{"formula": "Ta₄MoS₃Se₇", "sg": "#8", "xc": "r²SCAN", "N(E) within ~0.4 eV of EF [states/eV per atom]": 0.521}
{"formula": "CaNiAsN", "sg": "#129", "case": "Ba at the Ca position (BaCa), 1/8 substitution", "xc": "optB86b-vdW", "N(E) within ~0.4 eV of EF [states/eV per atom]": 0.395}
{"formula": "SrPb₃Ti₄O₁₂", "sg": "#38", "case": "neutral O vacancy (VO) (site 3 of 5), 40-atom cell, chemical potentials of the pure elements", "xc": "AM05", "remark": "doubtful: it includes the strain energy of another functional's geometry", "defect formation energy [eV]": 5.27}
{"formula": "Sr2IrNiO6", "sg": "I4/m", "xc": "HSE", "calculated band gap [eV]": 1.52}
{"formula": "CsHSe", "sg": "#160", "case": "neutral H interstitial (Hᵢ), 36-atom supercell", "xc": "HSE", "calculated largest gap near EF [eV]": 2.050, "calculated HOMO-LUMO energy gap ΔEHL [eV]": 1.596, "net spin magnetization integrated over the cell [Bohr magnetons]": 1}
{"formula": "YScIn2N4", "sg": "P4mm", "case": "Hg substituting for In (site 1 of 2), 1 in 8", "xc": "GGA-PBEsol", "remark": "doubtful", "net spin magnetization integrated over the cell [Bohr magnetons]": 0.186, "largest atomic spin magnetic moment [Bohr magnetons]": 0.027}
{"formula": "Cs2NaTiF6", "sg": "Fm-3m", "case": "(110) surface, 6.2 Å film", "xc": "GGA-PBEsol", "CBM depth below vacuum [eV]": 1.78}
{"formula": "HfTa₅Mo₄", "sg": "#123", "case": "(101)-oriented surface, 6.3 Å thin film", "xc": "GGA-PBEsol", "N(E) within ~0.2 eV of EF [states/eV per atom]": 1.175}
{"formula": "NbVMo₂", "sg": "#225", "case": "(110)-oriented surface, 4.4 Å thin film", "xc": "HSE", "work function [eV]": 4.40}
{"formula": "rock-salt TiC", "sg": "#225", "case": "La at the Ti position (LaTi), 1/16 substitution", "xc": "WC", "N(E) within ~0.4 eV of EF [states/eV per atom]": 0.201}
{"formula": "SrMg₅In₂", "sg": "#71", "case": "(010)-oriented surface, 4.3 Å thin film", "xc": "GGA-PBEsol", "remark": "doubtful", "N(E) within ~0.2 eV of EF [states/eV per atom]": 0.828}
{"formula": "CaYO₂Cl", "sg": "#12", "case": "Br at the Cl position (BrCl), 1/6 substitution", "xc": "HSE", "calculated largest gap near EF [eV]": 5.527, "calculated HOMO-LUMO energy gap ΔEHL [eV]": 5.527}